Calculated properties

GeSi3 (P-4m2, tetragonal), Ca-on-Ge substitution, an ordered alloy / DD-RSH-CAM (remark: this charge state isn't settled) / Ca–Si nearest-neighbour bond length for charge +1 2.84 Å / off-center distance of the Ca dopant, charge state +1 1.03 Å / Ca–Si nearest-neighbour bond length for charge 0 2.84 Å / off-center distance of the Ca dopant, charge state 0 1.07 Å / Ca–Si nearest-neighbour bond length for charge -1 2.83 Å / off-center distance of the Ca dopant, charge state -1 1.03 Å
4H-SiC (P6_3mc, hexagonal), Ca-on-C substitution, on the 2b site with 4 Si neighbours at a mean 1.88 Å / r2SCAN / Ca–Si nearest-neighbour bond length for charge +4 2.40 Å / off-center distance of the Ca dopant, charge state +4 1.08 Å / Ca–Si nearest-neighbour bond length for charge +3 2.42 Å / off-center distance of the Ca dopant, charge state +3 0.98 Å / Ca–Si nearest-neighbour bond length for charge +2 2.41 Å / off-center distance of the Ca dopant, charge state +2 0.98 Å